{"compound": "CaBaSiS₄", "space_group": "P2₁/m", "method": "r2SCAN+rVV10", "hull distance [meV atom⁻¹]": 0.0, "cohesive energy of the solid [eV per atom]": 4.93, "calculated density [g/cm³]": 3.24}
{"compound": "Ga₂Cu₂Ni₅", "space_group": "C2/m", "method": "r2SCAN", "E_f [eV per atom]": -0.16}
{"compound": "CuCa₂Cs₃Cl₉", "space_group": "C2/m", "method": "r2SCAN+rVV10", "m_e* (6° from [100]) [m₀]": 5.8, "electron effective mass along b [m₀]": 6.5, "electron effective mass m_e* at 6° from the (001) normal [m₀]": 22}
{"compound": "BiEuLi", "space_group": "Pnma", "method": "r2SCAN+rVV10", "Bader partial charge averaged over Li sites [e]": 0.85, "Bader partial charge averaged over Eu sites [e]": 1.23, "Bader partial charge averaged over Bi sites [e]": -2.09}
{"compound": "Ag3TeS4", "space_group": "I-42m", "method": "r2SCAN+rVV10", "mean Bader atomic volume of silver [Å^3]": 21.9, "mean Bader atomic volume of tellurium [Å^3]": 24.4, "mean Bader atomic volume of sulfur [Å^3]": 25.9}
{"compound": "Pt₂FeV", "space_group": "Pmmn", "method": "r2SCAN", "absolute local spin moment on V including SOC [μ_B]": 1.55, "absolute local spin moment on Fe including SOC [μ_B]": 3.16, "absolute local spin moment on Pt including SOC [μ_B]": 0.17, "net spin moment with SOC [μB per formula unit]": 1.61}
{"compound": "MnSrF₄", "space_group": "I4₁/a", "method": "r2SCAN+U", "Néel temperature [K]": 2.2, "magnetic transition temperature (MFA) [K]": 3.4, "Curie-Weiss temperature θ_CW [K]": -3.7, "bandwidth of spin-wave excitations [meV]": 0.38, "speed of the fastest magnons [km/s]": 0.17, "lowest magnon velocity [km/s]": 0.11}
{"compound": "Mn₂MgCsI₈", "space_group": "R3̄", "method": "r2SCAN+U+rVV10", "theoretical energy gap E_g in the insulating spin channel [eV]": 3.48}
{"compound": "Ba3H2As4O14", "space_group": "C2/c", "method": "r2SCAN", "valence-band separation E_v1 − E_v2 [eV]": 0.00}
{"compound": "NpLiCsBr₅", "space_group": "P1̄", "method": "r2SCAN+rVV10", "E_f [eV per atom]": -1.90}
{"compound": "GaPd₆Ba₂Sb", "space_group": "R3̄m", "method": "r2SCAN", "DOS at the Fermi level (SOC included) [per eV per atom]": 0.18}
{"compound": "ZnAgTi₂", "space_group": "P4mm", "method": "r2SCAN", "density of states at the Fermi energy [per eV per atom]": 0.52}
{"compound": "HgCu₂K₂Cl₆", "space_group": "C2/m", "method": "r2SCAN+rVV10 shifted to the HSE06 gap", "long-wavelength limit of the optical refractive index n_∞": 1.99, "high-frequency dielectric constant ε_∞": 3.94, "refractive index at 589 nm": 2.30, "double refraction at long wavelengths": 0.105, "Δn(589 nm)": 0.302, "lowest photon energy with direct absorption coefficient α_dir ≥ 1 μm⁻¹ [eV]": 1.96}
{"compound": "KEuPSe4", "space_group": "Pnma", "method": "r2SCAN+rVV10 shifted to the HSE06 gap", "theoretical energy difference ΔE (absorption onset minus band gap) [eV]": 0.08, "lowest photon energy with direct absorption coefficient α_dir ≥ 10 μm⁻¹ [eV]": 1.82, "α at 589 nm (direct transitions only) [per μm]": 17, "photovoltaic efficiency limit of a 0.5 μm film from direct optical transitions [%]": 26.0}
{"compound": "NbNa₃O₄", "space_group": "C2/m", "method": "r2SCAN", "valence-band separation E_v1 − E_v2 [eV]": 0.00}
{"compound": "CuFrO", "space_group": "Cmcm", "method": "r2SCAN+rVV10", "Bader partial charge averaged over Fr sites [e]": 0.80, "Bader partial charge averaged over Cu sites [e]": 0.41, "Bader partial charge averaged over O sites [e]": -1.22}